Computed values

| crystal | symmetry | theory | mean combined spin moment of each Eu atom and the polarization it induces [μ_B] |
|---|---|---|---|
| rubidium europium bromide RbEu2Br5 | I4/mcm, No. 140 | r2SCAN+U | 6.97 |